Simulation summary

- coincidence interface of Ir(111) with two sheets of graphene, matched at 13:16 surface cells, rotated by 13.9°, graphene strained by -0.5% and -0.5%: r2SCAN+rVV10 (remark: an idealized interface) minimum interfacial Ir-C distance 3.44 Å